DFT results

H2O on Al-terminated Al3Ta(110) by detailed balance with unit sticking on RPBE//rev-vdW-DF2 (remark: the same calculation in rev-vdW-DF2 missed its lab check on binding energies) → base-10 logarithm of the desorption rate constant in s⁻¹ at 200 °C 13.0, base-10 logarithm of the desorption rate constant in s⁻¹ at 300 °C 13.3, base-10 logarithm of the desorption rate constant in s⁻¹ at 400 °C 13.5
ring fragment cyclo[C(CH(CH3)2)CH2CH2C(CH3)CHCH] adsorbed on the Ru(10-15) facet by detailed balance with unit sticking on r2SCAN+rVV10//rev-vdW-DF2 (remark: the same calculation in rev-vdW-DF2 missed its lab check on binding energies) → base-10 logarithm of the desorption rate constant in s⁻¹ at 200 °C -21.4, base-10 logarithm of the desorption rate constant in s⁻¹ at 300 °C -14.3, base-10 logarithm of the desorption rate constant in s⁻¹ at 400 °C -9.3